DFT results

Pd₅CuSn₆ (P-3m1, no. 164) by DFT (PBEsol) => bulk modulus B0 118 GPa
fluorite-type CoSi₂ by r2SCAN meta-GGA => average DOS within approximately ±0.2 eV of the Fermi level 0.312 states/eV per atom, mean Fermi velocity ⟨vF⟩ 8.175 10⁵ m/s
ordered PbSe₀.₇₅Te₀.₂₅ (C2/m, no. 12), +1.5% equibiaxial strain in (100), other strain components zero by PET-MAD-S 1.6 (machine-learned potential) => strain-induced change in total energy 4.042 meV atom⁻¹, mean in-plane stress (negative in compression) 1.358 GPa
K₃TaNb₂O₉ (P4/mmm, no. 123) by SevenNet-0 (machine-learned potential) => formation energy per atom -2.5 eV per atom
1T-HfSe2 (P-3m1), +1.2% shear strain between [11-20] and [0001] by MACE-MPA-0+D3(BJ) (machine-learned potential) => strain-induced change in total energy 0.145 meV atom⁻¹, shear component of the stress tensor 0.161 GPa
In₂AlP₃ (P3m1, no. 156) by DFT (PBE) => CBM effective mass 0.09 m0
LiAlI4 (Pban) by DFT-LDA (remark: doubtful: it includes the strain energy of another functional's geometry) => E − E(P-4m2 ordering) -220.5 meV atom⁻¹
Ge₂CO₂ (I-4m2, no. 119), biaxial ε∥ = -1%, (001) plane by DFT-LDA => atomic volume 11 Å3/atom
Rb₂AuAlF₆ (Fm-3m, no. 225) by TPSS => formation energy per atom -2.6 eV per atom
RuCoNi₂Si₈ (P2/m, no. 10), biaxial ε∥ = -4.5%, (001) plane by DFT (PBE) => theoretical electronic band gap 0.0 eV
GdYO3 (P3m1) by DFT (PBE) => formation energy per atom -3.5 eV per atom
ZrTa₂C₃ (P2₁/m, no. 11), +1% axial strain along [001] at fixed cross-section by DFT (PBEsol) => average DOS within approximately ±0.4 eV of the Fermi level 0.288 states/eV per atom, strain-induced change in total energy 1.925 meV atom⁻¹, tension-positive uniaxial stress 5.337 GPa